Calculated properties

Cp adsorbed on Rh(111) precovered with 7.9 CO per nm², 1.01 nm² cell / optB88-vdW//rev-vdW-DF2 (remark: the same calculation in rev-vdW-DF2 missed its lab check on clean surfaces) / formation energy (against CH4(g) and H2(g)) 4.03 eV / change in adsorption energy from the clean surface (positive if weaker) 0.33 eV
beta-Si3N4, native silicon interstitial (Si_i), +1 charge state, S = 1/2, symmetry close to S6 / DD-PBE0 on HSE06 geometries / net spin on all the N atoms 0.28 electrons / net spin on all the Si atoms 0.72 electrons
free-standing (112) slab of tetragonal (P42/nmc) HfO2 with 8 cation layers, indexed using lattice parameters 3.6, 3.6 and 5.2 Å, applied biaxial strain of +1.5%, nothing adsorbed / HSE06 on r2SCAN+rVV10 geometries (remark: not checked against measurements; it may have no barrier to the lower form; only metastable; the k-mesh can miss a band edge) / electron affinity (from the bulk band edge, face with the higher vacuum level) 1.60 eV / electron affinity (from the bulk band edge, face with the lower vacuum level) 0.76 eV
wz-AlN with In on 16.7% of all cation sites, added plane by plane to adjacent (0001) layers, σ = 0, Al40In8N48 supercell / DFT (PBEsol) (remark: the same calculation in r2SCAN+rVV10 missed its lab check) / optical permittivity perpendicular to c 5.00 / optical permittivity along c 5.28
a-InGaZnO4 at a low density of 5.24 g/cm³, Ga atom (bonded to 4 O at 1.80 to 1.90 Å) (the lower in coupling of 2 such), defect-free, melt-quenched sample 5 / LAK on r2SCAN geometries (remark: such values missed their lab check; a learned potential made the glass) / quadrupole coupling C_Q of ⁷¹Ga -13.4 MHz
P63mc ZnO containing 2.6×10²¹ cm⁻³ of Si_Zn substitutional defects (6.25% of Zn sites), periodically doped with neutral impurities, r2SCAN cell parameters from before doping, excluding SOC / LAK on r2SCAN geometries (remark: not checked against measurements) / Fermi level above the conduction band edge (undoped host with as many electrons in rigid bands) 2.376 eV / density of states at the Fermi level (undoped host with as many electrons in rigid bands) 5e+21 per eV per cm³
reaction Ru(tmm)(CO)3(g) + 2 O3(g) → Ru(s) + 2 CO2(g) + 5 CO(g) + 3 H2(g), tmm: trimethylenemethane / optB88-vdW//rev-vdW-DF2 (remark: this method missed its lab check, putting depositions too far uphill) / electronic reaction energy -10.07 eV / reaction free energy with each gas at 1 bar (200 °C) -15.40 eV / reaction free energy with each gas at 1 bar (300 °C) -16.37 eV / reaction free energy with each gas at 1 bar (400 °C) -17.32 eV
gaseous RhI3, name: rhodium triiodide / PBE0-D3(BJ)//ωB97X-D3(BJ) (remark: not checked against measurements; a ground state's spin is unsure; probably a little low, as the bonds to iodine come out too short) / vertical electron affinity 2.84 eV